Computed values

| Formula | Symmetry | Case | Method | Remark | Result | lab value |
|---|---|---|---|---|---|---|
| Ni7Ge | Fm-3m, cubic | - | r²SCAN | - | lattice parameter a 7.020 Å; ρ 9.284 g cm⁻³; mean nearest-neighbour distance 2.482 Å | - |
| Cs2BaMnBr6 | P-3m1, trigonal | - | MGGAC | - | total magnetic moment per atom 0.50 Bohr magnetons per atom | - |
| NaLi5O6 | Cm, monoclinic | - | GGA-PBEsol | - | me* 1.29 m0 | - |
| Hg2MgSTe2 | Cm | - | GGA-PBEsol | - | bulk modulus B 44 GPa | - |
| SrZnNBr | R-3m, rhombohedral | - | GGA-PBEsol | - | shear modulus (VRH average) 13.66 GPa; Hill-averaged Young's modulus 38.42 GPa; C11 94.92 GPa; C12 74.04 GPa; C13 38.19 GPa | - |
| Be2Zn3S4Se | I-4m2, tetragonal | - | GGA-PBEsol | - | wavenumber of the lowest-lying optical phonon at the Brillouin zone centre (negative if imaginary) 71.98 cm^-1; average high-frequency dielectric constant 5.967; directionally averaged long-wavelength refractive index 2.443; birefringence (ne − no) 0.017 | - |
| W2Ti3C5 | P-6m2, hexagonal | - | r²SCAN | - | ρ 8.975 g cm⁻³; mean nearest-neighbour distance 2.187 Å; lattice parameter a 2.972 Å; length of lattice vector c 13.82 Å; average distance from the Ti site to its 6 nearest neighbors 2.218 Å | - |
| V2C | R-3m | - | r²SCAN | - | computed band-gap energy 0.00 eV | VC0.5 (alloy, orthorhombic, Pbcn): band gap = 0 eV (a metal, no gap) |
| Y6Co4NiPd | I4/mmm, tetragonal | - | GGA-PBEsol | - | total magnetic moment per atom 0.16 Bohr magnetons per atom | - |
| Ni3S | Cmcm, orthorhombic | - | GGA-PBEsol | - | E_f -0.22 eV/atom | - |
| BaCd3O4 | Cmmm | - | LDA | - | computed band-gap energy 0.00 eV | - |
| ordered Ge0.4Sn0.6 | Imma, orthorhombic | - | PET-OMAD-S (machine-learned potential) | - | Debye temperature from elastic constants 212.4 K | - |
| AgCuGa2Se4 | I-4, tetragonal | 4 GPa | GGA-PBEsol | - | computed Eg^dir 0.307 eV | - |
| HfZr2GeO8 | P2/m, monoclinic | - | GGA-PBEsol | without LO-TO splitting | highest-frequency Γ mode without LO–TO splitting 784 cm^-1 | - |
| Li2Ba2ZrSe4S | Cm | - | LDA | doubtful: it includes the strain energy of another functional's geometry | mixing enthalpy with respect to C2/m Li2Ba2ZrS5 and C2/m Li2Ba2ZrSe5 7.704 meV atom⁻¹ | - |
| HfNi2P2 | P-3m1, trigonal | in the TaNi2P2 lattice | GGA-PBEsol | - | computed band-gap energy 0.00 eV | - |
| CaIn2Sb | C2/m, monoclinic | - | HSE06 | - | density of states within about 0.4 eV of the Fermi energy 0.360 states/eV per atom | - |
| SnPb5Se6 | P-31m | - | GGA-PBEsol | without LO-TO splitting | highest-frequency Γ mode without LO–TO splitting 146 cm^-1 | - |
| HfSe2Br2 | C2/m, monoclinic | - | HSE06+D3(BJ) | - | computed band-gap energy 1.82 eV | - |
| 2H-tantalum disulfide | P63/mmc, hexagonal | +3% axial strain in the [11-20] direction | LDA | - | density of states within about 0.2 eV of the Fermi energy 0.783 states/eV per atom; strain-induced change in total energy 8.714 meV atom⁻¹; stress along the uniaxial loading direction (positive for tension) 5.139 GPa | - |
| barium trisulfide | P-421m, tetragonal | +0.5% isotropic strain within the (001) plane | LDA | - | strain-induced change in total energy 0.155 meV atom⁻¹; direction-averaged in-plane stress σip (positive for tension) 0.454 GPa | - |
| LuMo5 | P4/mmm, tetragonal | -1% axial strain in the [100] direction | PET-OMAD-S (machine-learned potential) | - | wavenumber of the lowest-lying optical phonon at the Brillouin zone centre (negative if imaginary) 76.10 cm^-1 | - |
| ordered Ti0.5Zr0.5Si | C2/m, monoclinic | - | optB86b-vdW | - | computed band-gap energy 0.00 eV | - |
| AlPSSe3 | P1, triclinic | - | GGA-PBEsol | without LO-TO splitting | highest-frequency Γ mode without LO–TO splitting 501 cm^-1 | - |